{"compound": "GeSiO4", "space_group": "C2221", "system": "(110) surface, t_film = 10.1 Å", "method": "PBE+D3", "calculated band-gap energy [eV]": 3.80}